Calculated properties

formula; symmetry; case; method; remark; result; measured
rhombohedral ZnS2C2O6F6; R-3; 2D sheet, 2 layers; rVV10; -; electron effective mass 0.99 m_e; -
YMoAs3; P21/m; -; LAK; doubtful: it includes the strain energy of another functional's geometry; formation energy per atom -0.30 eV atom⁻¹; -
cubic perovskite strontium ferrate(IV); -; -; r2SCAN meta-GGA; -; mean atomic volume 11.2 Å3/atom; -
hexagonal MgPtSn(10-10) surface; P-62m; 17.2 Å film; DFT-LDA; doubtful: it includes the strain energy of another functional's geometry; surface energy per unit area 1.38 J/m²; -
monoclinic SrSn2Te3; C2/m; -; HISS; -; calculated smallest direct gap 1.183 eV; -
cubic Hf2Rh6C; Fm-3m; -; r2SCAN+rVV10+SOC; doubtful: it includes the strain energy of another functional's geometry; formation energy per atom -0.77 eV atom⁻¹; -
fluorite-type radium difluoride(110) surface; -; 6.7 Å film; r2SCAN meta-GGA; -; calculated band gap E_g 5.80 eV; -
chalcostibite copper antimony disulphide; Pnma; Ti incorporated on the Cu sublattice, 25% Ti; DFT (PBEsol); doubtful; "net μ_spin per cell 0.405 μB; largest on-site spin moment 0.218 μB"; -
orthorhombic CaCu2O3; Pmmn; Bi incorporated on the Ca sublattice, 1 in 8; DFT-LDA; -; electronic DOS in a window of about ±0.4 eV centered on the Fermi energy 0.292 states/eV per atom; -
orthorhombic MnGaB(100) surface; Cmmm; 8.4 Å film; r2SCAN meta-GGA; doubtful: the reference from which the result counts may be unsound; surface energy per unit area 1.81 J/m²; -
monoclinic NiPS(110) surface; P21/c; 7.7 Å film; r2SCAN+rVV10; -; surface energy per unit area 1.10 J/m²; -
half-Heusler TmPtSb; -; -; DFT (PBEsol); -; "electronic DOS in a window of about ±0.2 eV centered on the Fermi energy 3.202 states/eV per atom; Fermi velocity averaged over the Fermi surface 0.751 10⁵ m/s; spin polarisation near the Fermi level -88.62 %; largest on-site spin moment 1.517 μB"; -
L12 Pt3Ag; -; Rh incorporated on the Ag sublattice, 1 in 8; HSEsol; -; electronic DOS in a window of about ±0.4 eV centered on the Fermi energy 0.691 states/eV per atom; -
triclinic ordered ZnSn0.25Ge0.25Si0.5As2; P1; -; DFT (PBEsol); -; mean atomic volume 22.7 Å3/atom; -
Pt2SnSb3; Pm; Pb substituting for Sb (site 3 of 3), 8.33% Pb; r2SCAN meta-GGA; -; electronic DOS in a window of about ±0.4 eV centered on the Fermi energy 0.280 states/eV per atom; -
cubic BaRa3Te4; Pm-3m; -; HSEsol+SOC; -; "polycrystalline longitudinal sound velocity 2.972 km/s; polycrystalline shear wave velocity 1.668 km/s; Debye characteristic temperature from elastic data 155.5 K"; -
rhombohedral Hf2ZrS3Se3; R3; Mo incorporated on the Zr sublattice, 1 in 4; r2SCAN+rVV10; -; ΔE_sub 3.96 eV; -
tetragonal PtGaAl4(110) surface; I41/amd; 6.3 Å film; DFT (PBEsol); -; electronic DOS in a window of about ±0.2 eV centered on the Fermi energy 0.459 states/eV per atom; -
Ag2VAsO6; P-1; Ti substituting for As, 1 in 4; DFT (PBEsol); -; ΔE_sub -4.14 eV; -
Cu2O; Pn-3m; (311) surface, 6.4 Å film; HSE06 hybrid DFT; -; calculated band gap E_g 1.84 eV; bulk Cu2O (Pn-3m): band gap 2.2 eV (direct)
dinickel orthosilicate spinel; -; Pd incorporated on the Ni sublattice, 1 in 8; GAM; doubtful; "calculated largest gap near E_F 0.217 eV; calculated E_LUMO − E_HOMO 0.217 eV"; -
tetragonal Sr4In3AuN4; I4mm; -; vdW-DF-C09; doubtful: it includes the strain energy of another functional's geometry; formation energy per atom -0.74 eV atom⁻¹; -
RhCu8; I4/mmm; Pt substituting for Cu (next to 10 Cu and 2 Rh), 1 in 24; r2SCAN+SOC; doubtful: it includes the strain energy of another functional's geometry; ΔE_sub -0.33 eV; -
tetragonal La2Ni2Pd4B; I4/mmm; -; WC; -; electronic DOS in a window of about ±0.4 eV centered on the Fermi energy 0.412 states/eV per atom; -